First-principles data

CaZnAs [C2/m]
functional: r²SCAN
elastic tensor component C11: 135 GPa
elastic tensor component C12: 23.3 GPa
elastic tensor component C13: 35.9 GPa
elastic tensor component C22: 97.8 GPa
elastic tensor component C23: 43.3 GPa
elastic tensor component C33: 73.5 GPa

La12Ni6In intermetallic [Im-3]
functional: r²SCAN
In 5s electron count per atom (filled states): 1.3
barycentre of the filled part of the In 5s band referenced to the Fermi energy: -5.37 eV
In 5p electron count per atom (filled states): 2.2
barycentre of the filled part of the In 5p band referenced to the Fermi energy: -1.25 eV

Tl2PbO4 (thallium lead oxide) [Fd-3m]
functional: r²SCAN shifted to the HSE06 gap
absorption coefficient at 589 nm from direct transitions: 0.00 per μm
ideal solar cell efficiency η (thickness L = 0.5 μm, direct absorption): 15.3 %

ScPd4Sn [C2/m]
functional: r²SCAN
DOS at E_F with SOC: 0.49 per eV per atom

InSnIBr4 [C2/m], 119Sn Mössbauer spectrum
functional: r²SCAN+rVV10
Sn isomer shift δ (vs. CaSnO3 or SnO2): 3.95 mm/s
Sn Mössbauer ΔE_Q: 0.90 mm/s
Sn-site V_zz: -9.66 ×10²¹ V/m²
Sn-site field-gradient asymmetry parameter: 0.90

Nb5S8 (niobium sulfide) [C2/m]
functional: HSE
max. abs. magnetic moment per Nb atom (within atomic spheres): 0.89 μ_B

Ba4YIr3O12 (barium yttrium iridium oxide) [C2/m]
functional: r²SCAN
bandgap pressure coefficient α_P: -14.4 meV/GPa
theoretical ∂E_g/∂(ln V): 1.70 eV
theoretical V(∂E_g^dir/∂V): 1.74 eV
volume scaling exponent of the magnetic moment: 1.57
K: 119 GPa

W5RuIr6 [Immm]
functional: r²SCAN
ΔH_f: -0.27 eV/atom

Ba3Sn2Bi3 intermetallic [C2/m]
functional: r²SCAN+rVV10
cell volume per atom: 37.5 Å3/atom

F4O2Zn2 [C2/m]
functional: r²SCAN+rVV10
electron effective mass parallel to the layers: 4.2 mₑ
electron DOS effective mass: 7.1 mₑ
effective conduction band density of states (300 K): 4.7e+20 cm⁻³
gap to the next-higher conduction band in the same spin channel: 0.30 eV
hole effective mass: 10 mₑ
in-plane hole effective mass m*_h,∥: 6.8 mₑ

Mg4NiIr intermetallic [P4/mmm]
functional: r²SCAN
unscreened Drude plasma frequency ħω_p: 4.91 eV
smallest principal Drude plasma energy ħω_p: 4.85 eV
lowest plasmon energy: 13.71 eV
−Re(ε)/Im(ε) at a wavelength of 633 nm: 0.16
absorptance averaged over the solar spectrum in the opaque limit: 40 %
fraction of daylight transmitted by a 10-nm-thick film: 29 %

TiMn5Rh6 intermetallic [Cmmm]
functional: r²SCAN
Ti 3d electron count per atom (filled states): 2.7
barycentre of the filled part of the Ti 3d band referenced to the Fermi energy: -2.61 eV
Mn 3d electron count per atom (filled states): 5.5
barycentre of the filled part of the Mn 3d band referenced to the Fermi energy: -2.57 eV
Rh 4d electron count per atom (filled states): 8.4
barycentre of the filled part of the Rh 4d band referenced to the Fermi energy: -2.57 eV

AuGe (gold germanide) [P63/mmc]
functional: r²SCAN
interband ε_2 at 3 eV: 9.6
interband ε_2 at 5 eV: 4.5

CaMnCoGe2 (calcium manganese cobalt germanide) [I-4m2]
functional: r²SCAN
N_3d(E_F) of Ca in states/(eV·Ca atom): 0.14
N_3d(E_F) of Mn in states/(eV·Mn atom): 0.34
N_3d(E_F) of Co in states/(eV·Co atom): 0.64
N_4s(E_F) of Ge in states/(eV·Ge atom): 0.019
N_4p(E_F) of Ge in states/(eV·Ge atom): 0.18

MnCo3Sb12 [R-3]
functional: r²SCAN
absolute value of eQV_zz/h at the cobalt nucleus: 16.6 MHz
maximum cobalt nuclear quadrupole resonance (NQR) frequency: 3.38 MHz

TiVC2 (titanium vanadium carbide) [R-3m]
functional: r²SCAN
ε_1 at 633 nm: 11
imaginary dielectric function ε_2(633 nm): 16

Mg2Rh3In intermetallic [P4/mmm]
functional: r²SCAN
Mg–Rh nearest-neighbor distance: 2.69 Å
Rh–In nearest-neighbor distance: 2.74 Å

BaNiSb2 (barium nickel antimonide) [Cmcm]
functional: r²SCAN+rVV10
shear modulus: 31.0 GPa
Young modulus: 80.0 GPa
Poisson's ratio (μ): 0.29
ρ_calc: 7.04 g cm⁻³
K: 62.6 GPa
elastic anisotropy index Aᵁ: 0.16

Mn2Pd5Pt2 intermetallic [P-1]
functional: r²SCAN
shear modulus: 62.7 GPa
Young modulus: 168 GPa
Poisson's ratio (μ): 0.34
ρ_calc: 12.8 g cm⁻³
K: 179 GPa
elastic anisotropy index Aᵁ: 1.0

C6H9N3O5 [P-1]
functional: HSE
theoretical direct band gap: 3.97 eV
theoretical fundamental gap including spin–orbit effects: 3.97 eV

Cm2BrCl5 [Pm]
functional: r²SCAN+rVV10
largest spin magnetic moment in an atom-centered sphere: 6.76 μ_B

silicon(IV) sulfide (SiS2) [C2]
functional: r²SCAN+rVV10
ΔH_f: -0.68 eV/atom
experiment: SiS2 (Ibam): formation enthalpy -250.6 kJ/mol (298 K)

La2Ni2Cu intermetallic [P4/mbm]
functional: r²SCAN
DOS at E_F: 0.78 per eV per atom

CsLuAgTe3 (cesium lutetium silver telluride) [Cmcm]
functional: r²SCAN+rVV10
Cs 5p electron count per atom (filled states): 6.0
barycentre of the filled part of the Cs 5p band referenced to the Fermi energy: -8.34 eV
Ag 4d electron count per atom (filled states): 9.8
barycentre of the filled part of the Ag 4d band referenced to the Fermi energy: -4.05 eV
Lu 5d electron count per atom (filled states): 2.1
Lu 4f electron count per atom (filled states): 14